First-principles data

When a chromium-on-hafnium substitution (CrHf) in monoclinic HfO2 [P2_1/c] (overall spin moment 2 μB when the defect charge is 0, 3 μB when it is -1) is calculated with HSE06 hybrid DFT (remark: the host also self-traps holes; such energies were too low in their lab check), the vertical PL energy, valence band hole captured by the defect at q = -1 is 0.45 eV and the vertical photoionization energy for hole emission from charge state 0 is 2.75 eV.

When the reaction AcOH → OAc* + H* (by O-H scission, opening one of the surface's Si-O bonds; AcOH = acetic acid) on methyl-functionalized amorphous SiO2 (model of SiOCH) with 2.8 Si-CH3/nm² and 1.4 OH/nm² (1.45 nm² supercell) is calculated with r2SCAN+rVV10 (remark: this method missed its lab check on barriers; a lower, reacted state exists; one patch of a glass that a learned potential made; the slab may have a lower form), the energy barrier with respect to the adsorbed state is 1.55 eV.

When a calcium-on-aluminum substitution (CaAl) in wurtzite AlN (charge state -1, free-carrier scattering neglected, directionally averaged) is calculated with PBEsol (partly with r2SCAN force constants) + T-matrix and Boltzmann transport (remark: the same calculation in r2SCAN missed its lab check on dopants that give free carriers; the defect's scattering is probably a little low), the defect concentration for a 10% reduction in lattice thermal conductivity at room temperature is 4.9e+18 per cm³ and the defect concentration for a 50% reduction in lattice thermal conductivity at room temperature is 8.7e+19 per cm³.

We ran RPBE on the Σ17 (223) twin boundary in B20 CoSi (remark: not checked against measurements; a lower structure may exist) and found that its grain-boundary energy, γ_GB is 1.340 J m-2.

We ran r2SCAN-D4//ωB97X-D3(BJ) on the gas-phase electron-impact dissociative ionization TiBr2 + e⁻ → Br⁺ + TiBr + 2e⁻ (remark: not checked against measurements) and found that its thermodynamic threshold energy at 0 K is 16.18 eV.

When gaseous Ni(MeCp)2⁻ (doublet, anion of: bis(methylcyclopentadienyl)nickel) is calculated with ωB97X-D3(BJ), the shortest distance from the central nickel atom to a ligand carbon atom is 2.070 angstrom, the longest center-to-ligand Ni–C distance is 2.738 angstrom and the MeCp-Ni-MeCp angle is 173 degrees.

When 6-atom titanium cluster on an unsupported MoS2 monolayer with one out of 16 upper-layer S atoms missing (lowest-energy structure found, unreacted with the surface) is calculated with r2SCAN+rVV10 (remark: this method missed its lab check; rests on an intact structure that is metastable against reacting with the surface; the flat form isn't level), the energy per atom relative to the bulk metal is 1.02 eV and the binding energy per atom relative to free atoms (positive = bound) is 3.85 eV.

We ran r2SCAN-D4//ωB97X-D3(BJ) on the gas-phase ion-pair formation e⁻ + Hdmamp → (CH3)2NCHC(CH3)2OH⁺ + H⁻ + e⁻ (parent molecule: 1-dimethylamino-2-methyl-2-propanol) (remark: not checked against measurements) and found that its thermodynamic threshold energy at 0 K is 8.30 eV.

We ran RPBE + transition-state theory with r2SCAN vibrations on orthorhombic TiSi2 [Fddd] (exact stoichiometry, cell axes in order of increasing length a, b, c) (remark: the same calculation in r2SCAN missed its lab check on diffusion in compounds; leaves out a mechanism that could be faster; a lower path may exist) and found that its activation energy for net-transport (non-tracer) diffusion of whole formula units along the a axis at 300 °C is 4.72 eV, its log10 of the mass-transport (not tracer) diffusion coefficient of whole formula units in cm²/s at 100 °C along the a axis is -62.5, its log10 of the mass-transport (not tracer) diffusion coefficient of whole formula units in cm²/s at 300 °C along the a axis is -40.4 and its log10 of the mass-transport (not tracer) diffusion coefficient of whole formula units in cm²/s at 400 °C along the a axis is -34.2.

When S at the Σ11 (332)[1-10] symmetric tilt grain boundary in fcc Cu (GB solute coverage = 0.83 atoms nm⁻²) is calculated with RPBE (remark: the same calculation in r2SCAN missed its lab check), the lowest segregation energy E_seg,min with respect to the most stable solute site in bulk Cu (negative if bound) is -0.58 eV.

We ran BEEF-vdW on rescaled rev-vdW-DF2 geometries on Ta in place of one Al atom in the top plane of the Al/Sc-terminated Al3Sc(111) surface (remark: the same calculation in rev-vdW-DF2 missed its lab check on pure metals) and found that its reaction energy ΔE for host + Ta(s) → Ta-substituted host + Al(s) is 1.88 eV and its solute segregation energy (zero at the corresponding site 4.9 Å deep, negative where this site is more stable) is 0.49 eV.

When InP:Si (F-43m, N_Si = 6.1×10²⁰ cm⁻³, 3.12% of In sites) (non-SOC calculation, ordered array of charge-neutral dopants, undoped r2SCAN+rVV10 cell parameters) is calculated with LAK on r2SCAN geometries (remark: not checked against measurements), the VBM energy of the doped crystal relative to the pristine VBM, after alignment at the host cores is -0.056 eV, the remaining spectral weight at the top of the valence band is 96 %, the Si contribution to the valence band maximum is 0.3 %, the ΔE_CBM (doped minus undoped, host cores aligned) is -0.152 eV, the Bloch character retained by the conduction band edge is 87 % and the silicon character of the conduction band edge is 3.7 %.

We ran r2SCAN + spin-orbit coupling + Boltzmann transport with a constant relaxation time on tetragonal BaNi2P2 [I4/mmm] (relaxed using the r2SCAN functional) (remark: the same calculation in r2SCAN missed its lab check on Hall coefficients for a constant mean free path; a component's sign depends on the scattering that is assumed; so anisotropic that a polycrystal's value can lie far from the mean) and found that its ordinary R_H at 295 K (H ∥ a, low-field limit, negative if electron-like) is -0.789 ×10⁻¹⁰ m³/C, its normal Hall coefficient at 295 K in a weak magnetic field parallel to c (negative for n-type conduction) is -0.260 ×10⁻¹⁰ m³/C and its ordinary Hall effect (OHE) coefficient averaged over orientations at 295 K (weak field, negative for electrons) is -0.613 ×10⁻¹⁰ m³/C.

When the bcc Mo(110) / 7 atomic planes of N-terminated rock-salt TaN(111) / bcc Mo(110) junction (listed from the bottom up, matched at 6:5:6 surface cells, strained by up to 0.9%, each crystal's close-packed rows turned from the last one's by 19° then 19°) is calculated with r2SCAN + Landauer transport (remark: this method missed its lab check on sharp joins of pure metals; an idealized interface), the specific resistance is 3.16 fΩ m², the average electron reflection coefficient is 78.8 % and the conductance per area from the Landauer formula is 0.2493 ×10¹⁵ S/m².

When an O atom (neighbours Zn at 1.92 Å (which has 4 O), In at 2.08 Å (5 O), In at 2.08 Å (5 O); 3.91 Å from the defect) at an O vacancy (charge 0; the missing O was bonded to 2 In and 2 Zn; nearest metals In at 1.4 Å, Zn at 1.8 Å, In at 2.4 Å, Zn at 2.8 Å and In at 3.8 Å) in amorphous InGaZnO4 (1 eV broadening, energy scale calibrated to ZnO's measured peak) is calculated with LAK with a full core hole on r2SCAN geometries (remark: not checked against measurements; a learned potential made the glass), the O K-edge XAS peak cross-section (1st of 3 peaks) is 0.91 Mb, the X-ray absorption cross-section σ at the 2nd of 3 O K-edge peaks is 0.80 Mb and the σ_peak (O K-edge XAS, peak 3 of 3) is 0.62 Mb.

We ran r2SCAN meta-GGA on an indium-on-carbon substitution (InC) in 4H-SiC [P6_3mc] (substitutional site 2b, coordination number 4 with Si ligands, mean bond length at the site 1.88 Å) and found that its distance between In and its nearest neighbor Si in the +4 charge state is 2.37 angstrom, its off-center displacement of In (charge state +4) is 0.10 angstrom, its distance between In and its nearest neighbor Si in the 0 charge state is 2.27 angstrom, its off-center displacement of In (charge state 0) is 0.04 angstrom, its distance between In and its nearest neighbor Si in the -1 charge state is 2.26 angstrom and its off-center displacement of In (charge state -1) is 0.00 angstrom.

When the gas-phase electron-impact dissociative ionization ZrCl2I + e⁻ → Cl⁺ + ZrClI + 2e⁻ is calculated with B2GP-PLYP-D3(BJ)//ωB97X-D3(BJ) (remark: not checked against measurements), the thermodynamic threshold energy at 0 K is 18.15 eV.

When the reaction Ti(N(CH3)2)3Cp(NH)* → Ti(N(CH3)2)2Cp(NH)* + N(CH3)2* on N/Ti-terminated TiN(100) is calculated with optB88-vdW//rev-vdW-DF2 (remark: the same calculation in rev-vdW-DF2 missed its lab check), the activation energy from the adsorbed reactant is 0.02 eV.

When iPrOH adsorbed on fluorinated α-Al2O3(0001), with 15.3 bridging F per nm² (molecular adsorption, coverage 0.73 nm⁻²) is calculated with rev-vdW-DF2//r2SCAN+rVV10 (remark: not checked against measurements), the adsorption energy E_ads (negative = exothermic) is -0.27 eV.

When the reaction Hf(NO3)4 → HfN4O12* (with its ring open) at a full inhibitor layer of butanethiol (bound by BuSH → C4H9S* + ½ H2; 5.7 per nm²) on bare Ru(0001) surface (supercell area 1.57 nm², p_gas = 10 Pa) is calculated with transition-state theory on optB88-vdW//r2SCAN+rVV10 (remark: not checked against measurements; a product has no bond to the surface, and might desorb; an unconfirmed saddle; the adsorbed precursor is ionized, so this holds only at about one per cell; the inhibitors move aside, over an unknown barrier; with estimated vibrations), the log10 of the site-normalized net reaction rate in s⁻¹ at 150 °C, with competing channels neglected is -22.2, the log10 of the site-normalized net reaction rate in s⁻¹ at 250 °C, with competing channels neglected is -18.4 and the log10 of the site-normalized net reaction rate in s⁻¹ at 350 °C, with competing channels neglected is -15.7.

We ran r2SCAN meta-GGA on a Ga atom (bonded to 4 O; 2.53 Å from the defect) at interstitial H (charge -1; as H on metal; nearest metals In at 1.8 Å, Zn at 1.9 Å, In at 2.3 Å, Ga at 2.5 Å and Zn at 3.4 Å) in a-In–Ga–Zn–O with cation ratio In:Ga:Zn = 5:1:3 (remark: such values missed their lab check; a learned potential made the glass; usually not the lowest form at this charge) and found that its nuclear quadrupole coupling constant C_Q of ⁷¹Ga is 12.1 MHz and its EFG tensor asymmetry is 0.50.

We ran PBE0-D3(BJ)//ωB97X-D3(BJ) on electron-attachment-induced PF3 loss from gas-phase Ir(PF3)2 giving Ir(PF3)⁻ (remark: not checked against measurements; a ground state's spin is unsure) and found that its thermodynamic threshold energy at 0 K is 0.50 eV.

We ran ωB97M-V//ωB97X-D3(BJ) on the gas-phase dissociation HfCp2(OMe) → HfCp2 + OCH3 (remark: not checked against measurements; a ground state's spin is unsure) and found that its BDE(0 K) is 5.06 eV.

When the reaction [S]* + Ta(NtBu)(NMe2)3 → NMe2* + [S]Ta(NtBu)(NMe2)2* (Ta(NtBu)(NMe2)3 = (tert-butylimido)tris(dimethylamido)tantalum) at a full inhibitor layer of butanethiol (bound by BuSH → C4H9* + S* + ½ H2; 2.7 per nm²) on bare W(110) surface (supercell area 1.48 nm², p_gas = 10 Pa) is calculated with transition-state theory on r2SCAN+rVV10 (remark: not checked against measurements; from a constrained structure, not a true saddle; with estimated vibrations), the log10 of the prefactor of the reaction from the adsorbed state in s⁻¹ at 250 °C is 9.1 and the log10 of the forward rate constant from the adsorbed state (s⁻¹) at 250 °C is -11.1.